{"compound": "cubic CdBe3S4", "space_group": "P-43m, #215", "method": "PBEsol", "calculated bandgap [eV]": 3.08}
{"compound": "triclinic SnTeS4", "space_group": "P-1, #2", "system": "P-1-type order, 58% pairs of dissimilar atoms", "method": "r2SCAN+D3(BJ)", "calculated bandgap [eV]": 1.11}
{"compound": "Cu2ZnSiS4", "space_group": "Pc", "system": "-4.5% biaxial strain in the (001) plane, other dimensions held", "measured": "unstrained Cu2ZnSiS4 (α, orthorhombic): band gap 3.25 eV", "method": "GW (G₀W₀@r2SCAN)", "calculated bandgap [eV]": 2.89}
{"compound": "tetragonal AlBaGeF", "space_group": "P4/nmm, #129", "method": "HSE06", "calculated bandgap [eV]": 0.00}
{"compound": "hexagonal Ni2Mn3Y", "space_group": "P6/mmm, #191", "method": "v2-sregTM", "remark": "not the ground state", "calculated bandgap [eV]": 0.00}
{"compound": "monoclinic C8H7NO2", "space_group": "P21, #4", "system": "at 1 gigapascals", "method": "r2SCAN+D3(BJ)", "calculated bandgap [eV]": 2.80}
{"compound": "tetragonal bismuth orthoarsenate", "space_group": "I41/amd, #141", "system": "in the BiTaO4 lattice", "method": "r2SCAN", "calculated bandgap [eV]": 3.53}
{"compound": "orthorhombic PtTbC2", "space_group": "Amm2, #38", "system": "under uniaxial strain of +2% in the [100] direction", "method": "PBEsol", "calculated bandgap [eV]": 0.00}
{"compound": "WTa2VC3", "space_group": "R3m", "method": "PBEsol", "calculated bandgap [eV]": 0.00}
{"compound": "C6H8Br4Hg2N2", "space_group": "P-1", "system": "on the lattice of C6H8Cl4Hg2N2", "method": "DD-RSH-CAM", "calculated bandgap [eV]": 4.83}
{"compound": "tetragonal Pt4TaLa2Si3", "space_group": "P-4m2, #115", "method": "optB88-vdW", "calculated bandgap [eV]": 0.00}
{"compound": "cubic barium zinc tungstate", "space_group": "Fm-3m, #225", "method": "AM05", "calculated bandgap [eV]": 2.87}